Relaxed structures from a DFT study of the gas-phase insertion CuCl + SiHCl → Cu(SiHCl2)

They can include metastable forms and fragments. Learned potentials proposed many of the starting structures.

The reactants' complex (2 Cl, 1 Cu, 1 H and 1 Si atoms, singlet), relaxed in ωB97X-D3(BJ):
5
pbc="F F F"
Cu -0.611 -0.291 1.14
Cl -1.464 -0.73 3.009
Si 0.235 0.168 -0.804
H -0.346 0.279 -2.175
Cl 2.186 0.575 -1.17
